Simulation summary

At the r²SCAN+rVV10 level, the (0001) surface plane of FGT (Fe<sub>3</sub>GeTe<sub>2</sub>) [#194] (outermost layer Te, subsurface Fe) shows a workfunction of 4.6 eV.